Cl on O's site in amorphous In-Ga oxide (In:Ga = 1:5), at an O site originally bonded to Ga at 1.87 Å, Ga at 1.89 Å, In at 2.13 Å by HISS (remark: a learned potential made the glass; not checked against measurements; one site in one model; includes a lasting rearrangement of the glass) → Fermi level, counted upwards from the conduction band minimum, at which the ion takes two electrons and parts into a neutral O vacancy and a distant ion (charge +1) 0.03 eV